Computed values

Compound, Space group, Method, Result
orthorhombic MgGa5, Cmmm, r2SCAN, real part of the dielectric function at 633 nm -56; imaginary relative permittivity (2nk) at 633 nm 22
YSn4, Imma, r2SCAN, CIELAB lightness 89; colour parameter a* 1; CIELAB b* 3; C* value in CIELAB color space 3